Simulation summary

Formula	Space group	System	Theory	Remark	Result	experiment
C14 ZrMn2	P63/mmc	-	LAK	doubtful	largest local magnetic moment (spin contribution) 1.967 Bohr magnetons	-
HfZrMoNb2N5	Imm2, no. 44	-	r2SCAN	-	density of states N(E) averaged over approximately EF ± 0.2 eV 0.344 states/eV per atom	-
Al2AsSb	R3m	+0.8% biaxial strain in the (0001) plane	PBE	-	volume 27.1 Å^3/atom	-
Sc2Ge2Te5	P-3m1, no. 164	at 4 GPa	PBE	doubtful: the gap is so narrow that the bands may be inverted	direction-averaged hole mass mh (harmonic mean) 0.297 m_0	-
3C-aluminum nitride	-	+2% biaxial strain in the (111) plane, other dimensions held	MACE-MPA-0+D3(BJ) (machine-learned potential)	-	strain energy 13.51 meV per atom; ⟨σ∥⟩ (tension positive) 9.888 GPa	-
tantalum disulfide (TaS2)	-	atomically thin sheet, +1.2% biaxial strain in its plane	PBEsol	-	work function φ 5.98 eV	-
LiTi8O13	R-3, no. 148	at 4 GPa	PBE	-	density of states N(E) averaged over approximately EF ± 0.4 eV 0.287 states/eV per atom	-
BiInSb2Te6	-	atomically thin sheet	PBE	doubtful	E_vac − E_VBM 4.93 eV	-
LaLuO2S	P3m1	+0.75% biaxial strain in the (0001) plane	PBE	without LO-TO splitting	highest optical phonon frequency at Γ 676 cm⁻¹	-
CoAl3	P4/mmm, no. 123	+2.4% biaxial strain in the (001) plane, other dimensions held	MEAM (force field)	without LO-TO splitting	highest optical phonon frequency at Γ 318 cm⁻¹	-
NiV2	Fm-3m, no. 225	-	PBE	without LO-TO splitting	highest optical phonon frequency at Γ 225 cm⁻¹	-
HfC	Fm-3m	on the lattice of TaC	MS2	-	computed bandgap 0.00 eV	-
HfSiN2O	Cm	-	PBE0	-	computed bandgap 5.20 eV	-
4H-barium ruthenate	-	+3% biaxial strain in the (0001) plane	PBEsol	-	lattice parameter along the a axis 5.874 angstrom; lattice parameter c 9.290 angstrom; ρ 6.852 g cm⁻³; average nearest-neighbor distance 2.180 angstrom; minimum first-shell coordination distance d_min of O 1.997 angstrom; longest center-to-vertex distance in the O coordination polyhedron 2.003 angstrom	unstrained BaRuO3 (4H, P63/mmc): a = 5.73, c = 9.5 Å (ceramic)
HfNb3O8	Pmmm, no. 47	-	r2SCAN	-	longest center-to-vertex distance in the Hf coordination polyhedron 2.067 angstrom	-
HfTaN2	P-6m2, no. 187	-	PBE	-	ρ 14.40 g cm⁻³; average nearest-neighbor distance 2.228 angstrom; lattice parameter along the a axis 3.043 angstrom; lattice parameter c 5.574 angstrom; mean distance between the tantalum site and the 6 closest atoms 2.214 angstrom	-